According to transition-state theory on rev-vdW-DF2//r²SCAN+rVV10, the reaction BuSH → SBu* + H* (by S-H scission, on the surface's metal atoms; BuSH = butanethiol) on W(110), with half a layer of O in threefold hollows (2×1) (1.13 nm² cell, gas at 10 Pa) (remark: this method missed its lab check on sticking probabilities) has an Arrhenius activation energy E$_{a}$ with the adsorbed state as initial state, T = 250 °C of 0.26 eV, a lg(k/s⁻¹) for the reaction starting from the adsorbed state, 250 °C of 10.3, a lg(k$_{rev}$/s⁻¹), T = 250 °C of -1.2 and a log10 of the probability of reaction per gas-surface collision at 250 °C of 0.0.
At the HSE06 on r²SCAN+rVV10 geometries level, polar orthorhombic (Pca21) ZrO2 with Ge on 6.25% of the cation sites ((111) film at +1% biaxial strain, one quasi-random Zr30Ge2O64 cell, uniform polarization reversal with oxygen crossing the cation planes, through Pbcm) shows a calculated energy gap (at the transition state) of 5.1 eV.
According to rev-vdW-DF2, HNO$_{3}$(ads) on clean Cu(111) (coverage 1.14 per nm², reacted: split into NO2 (on Cu) and OH (on Cu), 1 N-O bond opened) (remark: the same calculation in r2SCAN+rVV10 missed its lab check; other products may be lower) has an energy change on reactive adsorption of the gas-phase molecule (negative if exothermic) of -2.25 eV.
According to r2SCAN, Si on O's site in ferroelectric LiTaO3 in R3c has a net atomic charge of Si from Bader analysis, defect charge state +6 of 3.31 e, a net atomic charge of Si from Bader analysis, defect charge state +4 of 2.38 e, a net atomic charge of Si from Bader analysis, defect charge state +2 of 1.27 e, a net atomic charge of Si from Bader analysis, defect charge state 0 of 0.25 e and a net atomic charge of Si from Bader analysis, defect charge state -2 of -1.09 e.
According to RPBE on rescaled r²SCAN geometries, a free-standing 0.65 nm diameter [100] nanowire of Al3Sc in Pm-3m (8 atoms per repeat, as Al6Sc2, 300 K, current along the wire) (remark: not checked against measurements) has a ballistic quantum conductance at ΔE$_{F}$ = -0.2 eV of 2.54 G₀, a ballistic quantum conductance at ΔE$_{F}$ = -0.1 eV of 3.50 G₀, a ballistic quantum conductance at ΔE$_{F}$ = +0.1 eV of 2.37 G₀ and a ballistic quantum conductance at ΔE$_{F}$ = +0.2 eV of 3.09 G₀.
According to HSE06, interstitial nitrogen diffusion in cubic gallium phosphide (path: the lowest for long-range travel, charge -1) (remark: not checked against measurements) has a lowest principal value of the elastic dipole difference, saddle point minus orientation-averaged ground state (positive = expansive) of -4.3 eV, a middle eigenvalue of ΔP = P$_{saddle}$ − ⟨P$_{ground}$ state⟩, with ⟨ ⟩ the average over orientations (positive for lattice expansion) of 2.8 eV and a ΔP$_{max}$, largest principal elastic dipole of the transition state after subtracting the orientation-averaged ground-state dipole (positive for dilatation of the crystal) of 3.1 eV.
At the HSE06 level, Sn migration by the interstitial mechanism in hexagonal La2O3 in P-3m1 (path: the lowest for long-range travel within one plane, charge +4) (remark: not checked against measurements) shows an E$_{mig}$ of 1.51 eV.
According to transition-state theory on r²SCAN+rVV10, Hf(NO3)4 adsorbed on a full inhibitor layer of acetylacetone (enol) (bound by Hacac + NH2* → C5H7O2* + NH3; 3.4 per nm²) on a-Si$_{3}$N$_{4}$ surface bearing 4.3 NH$_{2}$ groups and 4.3 NH groups per nm² (1.16 nm² of surface per supercell) (remark: not checked against measurements; one patch of a glass that a learned potential made; the slab has a lower form; with estimated vibrations) has an Arrhenius activation energy of molecular desorption at 250 °C of 1.58 eV, a log10 of the prefactor of molecular desorption in s⁻¹ at 250 °C of 20.5, a lg(k$_{des}$/s⁻¹), molecular desorption, T = 150 °C of 1.7, a lg(k$_{des}$/s⁻¹), molecular desorption, T = 250 °C of 5.3 and a lg(k$_{des}$/s⁻¹), molecular desorption, T = 350 °C of 7.7.